First-principles data

monoclinic Fr4Mg2TeSe3 (Cm) by HSE06 -> calculated VBM–CBM gap 2.64 eV
tetragonal Pb3Hg2S5 (I4/mmm) by PBEsol (remark: without LO-TO splitting) -> maximum zone-center phonon frequency (no LO-TO splitting) 287 1/cm
tetragonal Ru4IrPdGe2 (P-4m2), with the lattice vectors of Fe4IrPdGe2 by PBEsol -> mean nearest-neighbour distance 2.553 Å, mean bond length between the Ru site and its 12 nearest neighbours 2.623 Å
TiNi4Zn2Ge (P4/mmm), P4/mmm order with 67% unlike pairs by PBEsol -> V/N 12.0 Å³/atom
orthorhombic AgCu4PdSn2 (Pmm2) by PET-OMat-S (machine-learned potential) -> enthalpy of formation -0.08 eV/atom
tetragonal La2Pd2Tl (P4/mbm), pressure: 4.5 GPa by HSE06 (remark: doubtful) -> electronic DOS in a window of about ±0.2 eV centered on the Fermi energy 0.326 states/eV per atom
tetragonal TiTa4W5 (P4/mmm) by PBEsol -> V/N 16.3 Å³/atom
trigonal In3Ga3P5As (P3m1) by PBEsol -> C13 38.36 GPa, C33 144.4 GPa, C44 33.95 GPa, VRH Poisson's ratio 0.271, estimated Vickers hardness (empirical correlation) 5.825 GPa, longitudinal wave speed cL in a polycrystal 5.119 km s⁻¹
rhombohedral Au2Al2C3 (R3m) by r2SCAN -> enthalpy of formation 0.75 eV/atom
rhombohedral CuNi2IO6 (R3) by r2SCAN -> net magnetization 0.41 Bohr magnetons per atom
tetragonal MgHgPb2As4 (I-4), biaxially strained by +0.5% in the (001) plane by TM -> calculated VBM–CBM gap 0.00 eV
orthorhombic CoPt3Ni4 (Imm2) by r2SCAN -> V/N 12.6 Å³/atom
monoclinic Pb3SnS4 (C2/c), [001] axis strained uniaxially by -1% by HSE06 (remark: doubtful: the cell may not be fully relaxed) -> minimum distance from Sn to its nearest neighbors 2.886 Å, maximum first-shell bond length around tin 2.966 Å
cubic AuCuSb (F-43m) by HSE06 -> electronic DOS in a window of about ±0.2 eV centered on the Fermi energy 0.279 states/eV per atom, Fermi velocity averaged over the Fermi surface 11.73 10⁵ m/s
cubic CsPbCl3 by GLLB-SC -> calculated direct gap Eg,dir 3.549 eV
spinel Ni2GeO4, [110] axis strained uniaxially by -3% by HSE06 -> net magnetization 0.57 Bohr magnetons per atom
monoclinic GeH4 (C2/c), pressure: 2 GPa by r2SCAN+D3(BJ) -> hole effective mass (harmonic mean over directions) 0.874 mₑ
orthorhombic La2AuCu (Pmc21) by HSEsol -> V/N 25.9 Å³/atom
cubic HfFe2Ge (Fm-3m) by HSE06 -> V/N 12.9 Å³/atom
GaAl3BP5 (R3m), +1% biaxial strain in the (10-10) plane by PBEsol -> calculated direct gap Eg,dir 0.902 eV
monoclinic C14H8S6 (P21/c) by r2SCAN+D4 -> electron effective mass 2.47 mₑ
BaPdO3 (P63/mmc) by PBEsol -> minimum optical phonon frequency ω_min at the Γ point (imaginary modes negative) -60.34 1/cm
orthorhombic ZrSiGe2 (Pmm2) by PBEsol (remark: without LO-TO splitting) -> maximum zone-center phonon frequency (no LO-TO splitting) 366 1/cm
rhombohedral SrBiFeZrO6 (R3) by MS2 (remark: not the ground state) -> maximum site-projected spin moment 0.867 μ_B